Crystal & System & Method & Remark & Core-level C 1s binding-energy shift (relative to C bonded to O and 2 C in gaseous Hacac, C-O 1.25 Å, C-C 1.43 to 1.50 Å) [eV] \\
\hline
dehydrated a-SiO$_{2}$ surface carrying free OH groups (1.4 per nm²) alongside strained, exposed Si atoms & C atom (in C5H7O2; bonded to O and 2 C; one of 2 alike) of reacted acetylacetone (enol) (split into C5H7O2 (on Si) and H (on O)), areal coverage of 0.69 per square nanometer & HSE06 ΔSCF on r²SCAN+rVV10 geometries & not checked against measurements; one small patch, and a learned potential made the glass; the surface is metastable, as it has a lower form; other products may be lower; less sure, as electrons probably drifted into a level that the hole pulls down & 0.84 \\